[PBE] orthorhombic TiSi₂O₆ (C222), at 4 GPa (remark: doubtful): electron effective mass = 2.89 m_e
[optB88-vdW] monoclinic In₅Ag₄Au₃ (Cm), -2.25% biaxial strain in (010), no Poisson relaxation (remark: doubtful): E(ε) − E(0) = 11.83 meV atom⁻¹
[MACE-MPA-0 (machine-learned potential)] trigonal AlGa₂As₃ (P3m1), +1% [112̄0] uniaxial strain: E(ε) − E(0) = 0.672 meV atom⁻¹, applied uniaxial stress (σ > 0 for tension) = 0.909 GPa
[HSE06] lithium aluminum iodide, 2D slab: electron affinity (EA) = 4.1 eV
[PBEsol] monoclinic Sn₂Ge₅Si (Pm), +4.5% [100] uniaxial strain: E(ε) − E(0) = 14.12 meV atom⁻¹, applied uniaxial stress (σ > 0 for tension) = 4.066 GPa
[MACE-MPA-0 (machine-learned potential)] tetragonal Al₂CuRu (P4mm): arithmetic mean of the Voigt and Reuss shear moduli = 83.45 GPa, Hill Young's modulus E_H = 211.7 GPa, single-crystal elastic constant C11 = 267.2 GPa, single-crystal elastic constant C12 = 100.8 GPa, single-crystal elastic constant C13 = 103.4 GPa, single-crystal elastic constant C33 = 224.2 GPa
[HSEsol] RbKLa2Se4 (C2/m): calculated direct band gap = 3.117 eV
[PBE] Na2SnTeO6 (R-3): E_f = -1.4 eV per atom
[PBE0@PBE] orthorhombic GaLuPAs (Pmm2), biaxial ε_∥ = +0.8%, (010) plane: calculated direct band gap = 2.177 eV
[r2SCAN] InGa2Al3N6 (Cm), -0.5% uniaxial strain along [001]: longest N bond length in the first coordination shell = 2.153 Å, mean lateral strain ε_lat = 0.105 %
[PW91] PdPtSe₂S₂, 2D slab, uniaxial strain ε_xx = +0.5%, x ∥ shortest lattice vector (remark: doubtful): electron affinity (EA) = 4.5 eV
[PBEsol] monoclinic Pb₂TeSeO₆ (Pm), -3% [010] uniaxial strain: mean atomic volume = 16 Å3/atom
[SevenNet-0 (machine-learned potential)] orthorhombic CuAuNa₂O₄ (Amm2): E_f = -0.9 eV per atom
[PBEsol] M'-yttrium orthotantalate (P2/c), +3% biaxial strain in (100), no Poisson relaxation: ⟨d_NN⟩ = 1.996 Å, smallest first-neighbour distance of oxygen = 1.887 Å, longest O bond length in the first coordination shell = 2.013 Å
[PBEsol] monoclinic PtTi₂ZrSi₄ (Pm), biaxial ε_∥ = -1.5%, (001) plane: mean atomic volume = 15 Å3/atom
[GW (G0W0@PBE)] MgCl2 (P42/mnm): calculated direct band gap = 7.197 eV; vs measured: MgCl2 (R-3m): band gap 9.2 eV
[rVV10] trigonal vanadium(IV) sulfide (P3̄m1), biaxial ε_∥ = +3.6%, (0001) plane: mean atomic volume = 18 Å3/atom
[LDA] InGaNAs (R3m): mean atomic volume = 18 Å3/atom
[PBE] tetragonal MgBa₃P₂O (P4/mmm), in the unit cell of Ba₃CdP₂O: ⟨d_NN⟩ = 2.565 Å, average nearest-neighbor distance at the 2-coordinate Mg site = 2.380 Å
[rev-vdW-DF2] tetragonal GST-124 (I4̄m2) (remark: doubtful: it includes the strain energy of another functional's geometry): E_f = 0.0 eV per atom; vs measured: GeSb2Te4 (phase not stated): formation enthalpy -92 kJ/mol, or -0.136 eV/atom
[rev-vdW-DF2] hexagonal MoWTe₄ (P6̄m2), biaxial ε_∥ = +3%, (0001) plane (remark: without LO-TO splitting): ω_max(Γ) = 276 cm-1
[r2SCAN+rVV10] trigonal TiSi₂C₃ (P3m1): mean atomic volume = 11 Å3/atom
[RPBE] cubic CdMn (Pm3̄m) (remark: not the ground state): mean atomic volume = 19 Å3/atom
[r2SCAN] CsCrGeO4 (Pna21): net magnetic moment μ = 0.4 μB/atom
[CHGNet 0.3.0 (machine-learned potential)] cubic Co₄VTa (F4̄3m), -3.6% strain along the [001] axis, no transverse cell relaxation: E(ε) − E(0) = 14.57 meV atom⁻¹, applied uniaxial stress (σ > 0 for tension) = -12.26 GPa
[PET-OMat-S (machine-learned potential)] trigonal Ni₂PtFe (P3̄m1) (remark: without LO-TO splitting): ω_max(Γ) = 292 cm-1
[PET-OMAD-S (machine-learned potential)] trigonal Ga₃PAsSb (P3m1): frequency of the lowest Γ-point optical mode (negative values denote imaginary frequencies) = 45.79 cm-1
[PBEsol] B2 SiRu: bulk modulus = 277 GPa
[PBE+D3(BJ)] cubic hafnium(IV) silicate (F4̄3m), -3.6% [111] uniaxial strain: calculated band gap = 4.7 eV; vs measured: unstrained HfSiO4 (amorphous): band gap 6.0 eV
[PBE] rhombohedral AlCo₈Mo₃ (R3m): net magnetic moment μ = 0.4 μB/atom
[AM05] tetragonal SrBaO₂ (P4/mmm): mean atomic volume = 19 Å3/atom
[PBEsol] orthorhombic TiZrSrBaO₆ (Pmm2), +1.5% [001] uniaxial strain (remark: doubtful): m_h* (harmonic average over directions) = 1.288 m_e